Computed values

compound & space group & case & functional & remark & result \\
\hline
ruthenium(VI) oxide & P6$_{3}$22 & (11$\bar{2}$0)-oriented surface, 4.7 Å film & PBEsol+DMFT & - & largest lasting moment of a d shell in the paramagnet 0.272 μB; largest instantaneous moment of a d shell 1.650 μB; mass enhancement of the quasiparticles 1.206 \\
scheelite lutetium orthoniobate & I4$_{1}$/a & (001)-oriented surface, 5.4 Å film & PBEsol+DMFT & - & largest lasting moment of a d shell in the paramagnet 0.057 μB; largest instantaneous moment of a d shell 1.391 μB \\
Ru2CoNi & P-6m2 & neutral Ni-on-Ru antisite, 36-atom cell & PBEsol+DMFT & - & largest lasting moment of a d shell in the paramagnet 0.564 μB; largest instantaneous moment of a d shell 1.612 μB \\
Mo2 Nb1 O10 V1 & P4mm & neutral carbon at an interstitial site (C$_{i}$), 28-atom cell & PBEsol+DMFT & - & largest lasting moment of a d shell in the paramagnet 0.696 μB; largest instantaneous moment of a d shell 1.590 μB \\
V5Mn6Ge & Cmmm & (010) surface, 12.0 Å film & PBEsol+DMFT & - & largest lasting moment of a d shell in the paramagnet 2.407 μB; largest instantaneous moment of a d shell 3.000 μB \\
Fe2TlS2 & I4/mmm & - & PBEsol+DMFT & - & largest lasting moment of a d shell in the paramagnet 0.193 μB; largest instantaneous moment of a d shell 1.813 μB \\
disodium manganese diphosphate & P$\bar{1}$ & - & PBEsol+DMFT & - & largest lasting moment of a d shell in the paramagnet 4.873 μB; largest instantaneous moment of a d shell 4.885 μB \\
Mn1 S4 Sb2 & P$\bar{1}$ & bromine substituting for sulfur (BrS) (site 2 of 4), 1 in 16 & PBEsol+DMFT & not the ground state & largest lasting moment of a d shell in the paramagnet 4.794 μB; largest instantaneous moment of a d shell 4.816 μB \\